Computed values

Calculations on ZnSnAsP in I2<sub>1</sub>2<sub>1</sub>2<sub>1</sub> with DFT-r2SCAN yield a lattice thermal conductivity in its best direction at 300 K by the Boltzmann equation in r2SCAN of 25.03 W/(m K).